Calculated properties

| Compound | Functional | Remark | Result |
|---|---|---|---|
| V₃B₂/AlN (000-1) stack | r2SCAN meta-GGA | - | interfacial energy σ 2.98 J/m^2 |
| cubic HfO₂ (110) covered by Na₃OCl (110) | r2SCAN+rVV10 | - | work of separation W_sep 1.86 J/m^2; shortest nearest-neighbour distance across the interface 2.07 Å; interfacial dipole shift -3.92 eV |
| 4H-SiC channel with an a-Sc₀.₅Ta₀.₅O₁.₇₁N₀.₁₉ dielectric | r2SCAN with hybrid band edges | a learned potential made the glass | valence band step from the insulator to the semiconductor 1.625 eV |
| ZrRu₂/AlN (0001) stack | r2SCAN meta-GGA | - | interfacial energy σ 1.43 J/m^2 |